Simulation summary

With HSE06+D3, we obtain for B2MgO6Sn (R-3) a theoretical energy gap of 6.08 eV.
Calculations on Li2Si2SrZn2 (C2/m) with r2SCAN meta-GGA yield a formation energy of -0.29 eV per atom.
With HSE06 hybrid DFT, we obtain for MgAgAs-type ErPdSb (remark: 4f levels left out) a theoretical smallest valence-to-conduction band separation at the same k-point of 1.32 eV.
With r2SCAN meta-GGA, we obtain for Ba5I4Si (I4/m) a crystal density of 4.72 g cm⁻³, an energy relative to the most stable decomposition products of -2 meV atom⁻¹, an atomisation energy per atom of 3.43 eV per atom and a N(E_F) of 0.46 per eV per atom.
Calculations on GeO6Rb2Te (R3) with PBEsol, with HSE06's band energies yield an acoustic scattering fraction of the p-type resistivity ρ_ac/ρ (nearest 5%) of 5 %, a hole transport relaxation time τ_h of 2 fs, a c-axis hole mobility (tetragonal, trigonal or hexagonal crystal) of 0.0 cm²/Vs, a hole mobility along the highest-mobility axis (full matrix elements) of 1 cm²/Vs, a p-type Seebeck coefficient magnitude predicted by that model for 10¹⁸ carriers/cm³ of 810 μV K⁻¹ and a hole DOS effective mass from the HSE06 band structure of 22.95 m_0.
Calculations on BSi2Ti6 (P-62m) with r2SCAN meta-GGA yield a net magnetic moment μ of 0.00 μB/atom.
Calculations on HfTa2N (P4/nmm) with r2SCAN meta-GGA yield an intermediate-to-maximum principal plasma frequency ratio of 1, a total solar absorptance of a smooth, flat surface of 37 %, a luminous transmittance in daylight (10 nm film) of 32 %, a plasmonic figure of merit −ε′/ε″ at 633 nm of 0.58, an optical reflectivity at a wavelength of 633 nm of 62 % and a variation of reflectance R with polarisation at 633 nm of 10 points.
Calculations on C3NbTi2 (Immm) with r2SCAN meta-GGA yield a G-modulus of 208 GPa and a Young's modulus of elasticity of 501 GPa.